DFT results

According to r²SCAN, an O atom (of a hydroxyl; neighbours Zn at 2.01 Å (which has 4 O), Zn at 2.06 Å (3 O), Zn at 2.08 Å (5 O); H at 1.025 Å; 1.03 Å from the defect) at interstitial H (charge -1; as a hydroxyl; nearest metals Zn at 2.3 Å, Zn at 2.5 Å, Zn at 2.5 Å, Zn at 2.6 Å and Zn at 2.9 Å) in non-crystalline In–Ga–Zn oxide with [In]:[Ga]:[Zn] = 1:1:4 (remark: such values missed their lab check; a learned potential made the glass; metals trap two of the electrons, and in HSE06 such forms are almost never as stable as charge +1; includes a lasting rearrangement of the glass) has a ¹⁷O quadrupole coupling constant (C_Q) of -2.62 MHz and an EFG asymmetry parameter η of 0.45.

At the r2SCAN with semicore states level, an O atom (bonded to 3 In at 2.06 to 2.16 Å) in amorphous In-Zn oxide (In:Zn = 5:1) (defect-free, quenched sample 4) (remark: such values missed their lab check; a learned potential made the glass) shows a ¹⁷O quadrupole coupling constant (C_Q) of 4.86 MHz.

According to LAK on r2SCAN geometries, an O atom (bonded to 1 In and 2 Zn; 2.08 Å from the defect) at an O vacancy (charge +2; the missing O was bonded to 1 In and 3 Zn; nearest metals Zn at 2.2 Å, In at 2.3 Å, Zn at 2.3 Å, Zn at 2.9 Å and Zn at 3.7 Å) in amorphous In-Ga-Zn oxide (In:Ga:Zn = 5:1:6) (remark: such values missed their lab check; a learned potential made the glass; includes a lasting rearrangement of the glass) has a ¹⁷O quadrupole coupling constant (C_Q) of 4.03 MHz.

At the LAK on r2SCAN geometries level, an O atom (bonded to 3 In and 1 Zn at 2.01 to 2.25 Å) in indium zinc oxide (amorphous, 2 In per 1 Zn) (defect-free, melt-quenched sample 7) (remark: such values missed their lab check; a learned potential made the glass) shows a ¹⁷O quadrupole coupling constant (C_Q) of 2.41 MHz.

At the LAK on r2SCAN geometries level, an O atom (bonded to 3 Ga and 1 Zn at 1.86 to 2.24 Å) in non-crystalline In–Ga–Zn oxide with [In]:[Ga]:[Zn] = 1:2:1 (defect-free, melt-quenched sample 7) (remark: such values missed their lab check; a learned potential made the glass) shows a ¹⁷O quadrupole coupling constant (C_Q) of 3.25 MHz.

According to LAK on r2SCAN geometries, an O atom (bonded to 3 Ga at 1.86 to 1.95 Å) (the higher in coupling of 2 such) in indium gallium oxide (amorphous, 1 In per 5 Ga) (defect-free, melt-quenched sample 7) (remark: such values missed their lab check; a learned potential made the glass) has a ¹⁷O quadrupole coupling constant (C_Q) of 4.99 MHz.

At the LAK on r2SCAN geometries level, an O atom (bonded to 5 Zn; 2.78 Å from the defect) at an O vacancy holding one H (charge -1; as H on metal; the missing O was bonded to 1 Ga and 3 Zn; nearest metals Zn at 1.5 Å, Ga at 1.7 Å, Zn at 2.0 Å, Zn at 2.3 Å and Ga at 3.5 Å) in non-crystalline In–Ga–Zn oxide with [In]:[Ga]:[Zn] = 1:3:6 (remark: such values missed their lab check; a learned potential made the glass; metals trap two of the electrons, and in HSE06 such forms are almost never as stable as charge +1) shows a ¹⁷O quadrupole coupling constant (C_Q) of 3.42 MHz.

At the LAK on r2SCAN geometries level, an O atom (bonded to 3 Ga at 1.87 to 1.95 Å) (the higher in coupling of 2 such) in gallium zinc oxide (amorphous, 5 Ga per 1 Zn) (defect-free, melt-quenched sample 3) (remark: such values missed their lab check; a learned potential made the glass) shows a ¹⁷O quadrupole coupling constant (C_Q) of 4.52 MHz.

At the r2SCAN with semicore states level, an O atom (bonded to 3 In at 2.14 to 2.18 Å) in non-crystalline In–Ga–Zn oxide with [In]:[Ga]:[Zn] = 5:1:3 (defect-free, melt-quenched sample 6) (remark: such values missed their lab check; a learned potential made the glass) shows a ¹⁷O quadrupole coupling constant (C_Q) of 4.23 MHz.

At the LAK on r2SCAN geometries level, an O atom (bonded to 1 Ga and 2 Zn; 3.24 Å from the defect) at an O vacancy with one H 3.1 Å away (charge -1; as H on metal; the missing O was bonded to 1 In, 2 Ga and 1 Zn; the metals nearest to the vacant site are Zn at 1.6 Å, In at 2.0 Å, Ga at 2.3 Å, In at 3.2 Å and Ga at 3.4 Å) in a-InGaZnO4 (low density, 5.24 g/cc) (remark: such values missed their lab check; a learned potential made the glass; it may ionize in a larger cell; metals trap two of the electrons, and in HSE06 such forms are almost never as stable as charge +1) shows a ¹⁷O quadrupole coupling constant (C_Q) of 3.63 MHz.

According to r2SCAN with semicore states, an O atom (bonded to 1 In and 2 Ga at 1.85 to 2.09 Å) in indium gallium oxide (amorphous, 1 In per 2 Ga) (defect-free, melt-quenched sample 7) (remark: such values missed their lab check; a learned potential made the glass) has a ¹⁷O quadrupole coupling constant (C_Q) of 6.14 MHz.

According to LAK on r2SCAN geometries, an O atom (bonded to 2 In and 1 Zn; 2.39 Å from the defect) at an O vacancy holding one H (charge -1; as H on metal; the missing O was bonded to 4 In; nearest metals In at 1.8 Å, In at 2.1 Å, In at 2.5 Å, In at 2.5 Å and Ga at 3.4 Å) in non-crystalline In–Ga–Zn oxide with [In]:[Ga]:[Zn] = 4:1:1 (remark: such values missed their lab check; a learned potential made the glass; it may ionize in a larger cell; metals trap two of the electrons, and in HSE06 such forms are almost never as stable as charge +1) has a ¹⁷O quadrupole coupling constant (C_Q) of 5.21 MHz.

At the LAK on r2SCAN geometries level, an O atom (bonded to 3 Ga; 3.67 Å from the defect) at interstitial H (charge -1; as H on metal; nearest metals Ga at 1.7 Å, Ga at 1.8 Å, Ga at 2.6 Å, Ga at 2.9 Å and Ga at 3.2 Å) in amorphous Ga2O3 (remark: such values missed their lab check; a learned potential made the glass; usually not the lowest form at this charge) shows a ¹⁷O quadrupole coupling constant (C_Q) of 4.87 MHz.

According to r²SCAN, an O atom (bonded to 2 In and 1 Ga; 3.39 Å from the defect) at interstitial H (charge -1; as a hydroxyl; nearest metals In at 2.6 Å, In at 2.6 Å, In at 3.0 Å, In at 3.0 Å and Ga at 3.2 Å) in indium gallium oxide (amorphous, 3 In per 1 Ga) (remark: such values missed their lab check; a learned potential made the glass; it may ionize in a larger cell; metals trap two of the electrons, and in HSE06 such forms are almost never as stable as charge +1; includes a lasting rearrangement of the glass) has a ¹⁷O quadrupole coupling constant (C_Q) of 5.72 MHz and an EFG asymmetry parameter η of 0.09.

At the LAK on r2SCAN geometries level, an O atom (bonded to 4 Zn; 3.25 Å from the defect) at interstitial H (charge -1; as a hydroxyl; nearest metals Zn at 2.4 Å, Zn at 2.7 Å, Zn at 2.7 Å, In at 2.8 Å and In at 2.9 Å) in indium zinc oxide (amorphous, 1 In per 3 Zn) (remark: such values missed their lab check; a learned potential made the glass; it may ionize in a larger cell; metals trap two of the electrons, and in HSE06 such forms are almost never as stable as charge +1; includes a lasting rearrangement of the glass) shows a ¹⁷O quadrupole coupling constant (C_Q) of -1.50 MHz.

According to LAK on r2SCAN geometries, an O atom (bonded to 3 In and 1 Zn; 2.07 Å from the defect) at interstitial H (charge -1; as a hydroxyl; nearest metals Ga at 2.2 Å, Zn at 2.3 Å, In at 2.4 Å, In at 3.0 Å and In at 3.0 Å) in non-crystalline In–Ga–Zn oxide with [In]:[Ga]:[Zn] = 2:1:1 (remark: such values missed their lab check; a learned potential made the glass; it may ionize in a larger cell; metals trap two of the electrons, and in HSE06 such forms are almost never as stable as charge +1) has a ¹⁷O quadrupole coupling constant (C_Q) of 1.40 MHz.

According to LAK on r2SCAN geometries, an O atom (bonded to 1 In and 3 Zn; 3.49 Å from the defect) at interstitial H (charge -1; as H on metal; nearest metals Zn at 1.7 Å, Zn at 1.7 Å, Zn at 2.6 Å, Zn at 2.7 Å and Zn at 2.9 Å) in indium zinc oxide (amorphous, 1 In per 2 Zn) (remark: such values missed their lab check; a learned potential made the glass; usually not the lowest form at this charge; includes a lasting rearrangement of the glass; the sign means little, as η is near 1) has a ¹⁷O quadrupole coupling constant (C_Q) of -2.59 MHz.

At the HSE06 on r2SCAN geometries level, an O atom (bonded to 2 Ga and 1 Zn; 3.80 Å from the defect) at interstitial H (charge +1; as a hydroxyl; nearest metals Zn at 2.5 Å, Ga at 2.6 Å, In at 2.6 Å, Ga at 2.8 Å and Ga at 2.8 Å) in non-crystalline In–Ga–Zn oxide with [In]:[Ga]:[Zn] = 1:4:1 (remark: such values missed their lab check; a learned potential made the glass; includes a lasting rearrangement of the glass) shows a ¹⁷O quadrupole coupling constant (C_Q) of 5.48 MHz.

According to LAK on r2SCAN geometries, an O atom (bonded to 3 Ga at 1.80 to 1.97 Å) in gallium zinc oxide (amorphous, 2 Ga per 1 Zn) (defect-free, melt-quenched sample 5) (remark: such values missed their lab check; a learned potential made the glass) has a ¹⁷O quadrupole coupling constant (C_Q) of 5.45 MHz.

According to r²SCAN, an O atom (bonded to 1 In and 2 Ga; 3.59 Å from the defect) at interstitial H (charge +1; as a hydroxyl; nearest metals Ga at 2.5 Å, In at 2.6 Å, In at 2.8 Å, In at 2.8 Å and In at 3.1 Å) in amorphous In-Ga-Zn oxide (In:Ga:Zn = 2:3:1) (remark: such values missed their lab check; a learned potential made the glass) has a ¹⁷O quadrupole coupling constant (C_Q) of 3.73 MHz and an EFG asymmetry parameter η of 0.84.

At the HSE06 on r2SCAN geometries level, an O atom (bonded to 4 In; 2.53 Å from the defect) at an O vacancy (charge +2; the missing O was bonded to 4 In; nearest metals In at 2.4 Å, In at 2.4 Å, In at 2.6 Å, In at 2.7 Å and Ga at 3.3 Å) in non-crystalline In–Ga–Zn oxide with [In]:[Ga]:[Zn] = 3:2:1 (remark: such values missed their lab check; a learned potential made the glass; includes a lasting rearrangement of the glass) shows a ¹⁷O quadrupole coupling constant (C_Q) of 5.09 MHz.

According to LAK on r2SCAN geometries, an O atom (bonded to 3 In and 1 Zn; 3.37 Å from the defect) at an O vacancy (charge 0; the missing O was bonded to 3 In and 1 Zn; nearest metals In at 2.0 Å, In at 2.1 Å, Zn at 2.5 Å, In at 2.7 Å and Zn at 2.9 Å) in non-crystalline In–Ga–Zn oxide with [In]:[Ga]:[Zn] = 3:1:1 (remark: such values missed their lab check; a learned potential made the glass; it may ionize in a larger cell; the sign means little, as η is near 1) has a ¹⁷O quadrupole coupling constant (C_Q) of 1.27 MHz.

According to r²SCAN, an O atom (bonded to 1 In and 2 Ga; 1.87 Å from the defect) at an O vacancy (charge +2; the missing O was bonded to 3 Ga; nearest metals Ga at 2.0 Å, Ga at 2.2 Å, Ga at 2.3 Å, Ga at 3.2 Å and In at 3.5 Å) in amorphous In-Ga oxide (In:Ga = 1:1) (remark: such values missed their lab check; a learned potential made the glass) has a ¹⁷O quadrupole coupling constant (C_Q) of 5.86 MHz and an EFG asymmetry parameter η of 0.52.

At the HSE06 on r2SCAN geometries level, an O atom (bonded to 2 Ga and 1 Zn; to 1 In, 2 Ga and 1 Zn without the defect; 2.56 Å from the defect) at an O vacancy with one H 2.8 Å away (charge -1; as H on metal; the missing O was bonded to 1 In, 1 Ga and 2 Zn; the metals nearest to the vacant site are Ga at 1.5 Å, In at 1.8 Å, Zn at 2.7 Å, Zn at 2.9 Å and Zn at 3.0 Å) in non-crystalline In–Ga–Zn oxide with [In]:[Ga]:[Zn] = 3:1:2 (remark: such values missed their lab check; a learned potential made the glass; it may ionize in a larger cell; metals trap two of the electrons, and in HSE06 such forms are almost never as stable as charge +1) shows a ¹⁷O quadrupole coupling constant (C_Q) of 4.62 MHz.